First-principles data

Within r2SCAN+rVV10, C18H15F4IrNO [P-1] is found to have a cohesive energy with spin-orbit coupling of 5.04 eV/atom. Rb2MoF6 [P-3m1] was studied in r2SCAN+U, where its formation energy equals -3.00 eV per atom.